r²SCAN+rVV10 gives C28H16Br4N4 [P-1] an effective mass of holes at 18° to the bc-plane normal of 3.5 m₀, an effective mass of holes at 19° to the b-axis of 5.3 m₀ and a hole effective mass at 20° from the c* axis of 9.4 m₀.